Calculated properties

Q: What does r²SCAN ΔSCF on r²SCAN+rVV10 geometries give for a C atom (in a molecule with no bond to the surface; bonded to N and 2 C; C-N 1.37 Å, C-C 1.40 to 1.41 Å) of intact adsorbed benzotriazole on β-Si3N4 (0001) facet functionalized with NH2 at 6.0/nm² and NH at 6.0/nm² (θ = 0.67 nm⁻²) (remark: not checked against measurements)?
A: The core-level C 1s binding-energy shift (relative to C bonded to N and 2 C in gaseous benzotriazole, 1.38, 1.40 and 1.41 Å from its heavy neighbours) is -1.57 eV, the initial-state part of the C 1s shift (relative to C bonded to N and 2 C in gaseous benzotriazole, 1.38, 1.40 and 1.41 Å from its heavy neighbours) is -0.70 eV and the final-state (screening) part of the C 1s shift (relative to C bonded to N and 2 C in gaseous benzotriazole, 1.38, 1.40 and 1.41 Å from its heavy neighbours) is -0.87 eV.

Q: What does r2SCAN give for B on Be's site next to F on O's site in wurtzite BeO [P63mc] (charge 0, C1 symmetry, atom: the defect's B, with 3 O and 2 Be as neighbours)?
A: The ω_E (stiffest axis, all other atoms clamped) is 928 cm⁻¹, the middle principal Einstein frequency of the atom with the rest of the lattice held fixed is 742 cm⁻¹ and the lowest principal Einstein frequency of the atom with the rest of the lattice held fixed is 666 cm⁻¹.

Q: What does r2SCAN give for a Ga atom (bonded to 4 O; 3.12 Å from the defect) at interstitial H (charge +1; as a hydroxyl; nearest metals Ga at 2.5 Å, Ga at 2.5 Å, Ga at 2.7 Å, Ga at 2.9 Å and Ga at 3.1 Å) in amorphous form of Ga2O3 (remark: not checked against measurements; a learned potential made the glass; without the cell's charged background, about 0.2 eV higher per unit of positive charge; with the core hole its sign may differ)?
A: The initial-state chemical shift of the Ga 1s binding energy from its mean in the defect-free film is 0.15 eV and the initial-state Ga 1s core-level binding energy shift relative to the same atom in the defect-free structure is 0.25 eV.

Task: estimate the PBEsol result for diffusion of the Hf_Y-V_Y complex in bixbyite Y2O3 (path: the lowest for long-range travel, charge -2) (remark: not checked against measurements).
Answer: migration barrier E_m 3.40 eV

Task: estimate the LC-ωPBE-D3(BJ)/SMD//B3LYP-D4 result for the aqueous cleavage of the Ga-N bond of GaCl2(H2O)-NHGa(OH)2(H2O) (a cluster model of GaN) by H2O2 (keeping its O-O bond) (3 additional explicit water molecules, 1 M etchant, pathway in which the metal first binds the incoming group) (remark: this method missed its lab check; the metal has fewer neighbors than in many solids, so may react far more easily than its film; the metal may hold too few waters; ωB97M-V's barriers on metals are below measured ones; forms with a further bridge, which can be much lower, were left out).
Answer: Gibbs energy of activation at 25 °C taken as the largest increase from the reactants or any preceding minimum 86.4 kJ/mol and log10 of the per-bond transition state theory rate in s⁻¹ at 25 °C in 1 M etchant -2.3

Q: What does binary-encounter-Bethe (BEB) theory on G0W0 levels//ωB97X-D3(BJ) give for gaseous Cu(hfac)2 (name: bis(hexafluoroacetylacetonato)copper) (remark: not checked against measurements)?
A: The peak electron-impact TICS is 38.2 Å² and the E(σ_max) for electron-impact ionization is 111 eV.

Q: What does harmonic transition-state theory on rev-vdW-DF2 give for the reaction Zr(CH3CH(CH2)CH3)Cl3* + H* → ZrCl3* + CH3CH(CH3)CH3* on Al-terminated D023-ZrAl3(110) (remark: this method missed its lab check on barriers)?
A: The lg(k_f/s⁻¹) at 200 °C, site-normalised, unit coverages is 5.1, the lg(k_f/s⁻¹) at 300 °C, site-normalised, unit coverages is 6.6, the lg(k_f/s⁻¹) at 400 °C, site-normalised, unit coverages is 7.7 and the 300 °C reverse rate constant per site at unit coverages, log10(k/s⁻¹) is 7.1.

Q: What does harmonic transition-state theory on rev-vdW-DF2 give for decomposition of adsorbed Hf(NH3)F4 to adsorbed HfF4 and adsorbed NH3 on Hf/N-terminated HfN(100) (remark: this method missed its lab check on barriers)?
A: The decadic logarithm of the forward rate coefficient in s⁻¹ at 200 °C is 1.8, the decadic logarithm of the forward rate coefficient in s⁻¹ at 300 °C is 3.7, the decadic logarithm of the forward rate coefficient in s⁻¹ at 400 °C is 5.1 and the 300 °C reverse rate constant per site at unit coverages, log10(k/s⁻¹) is 5.1.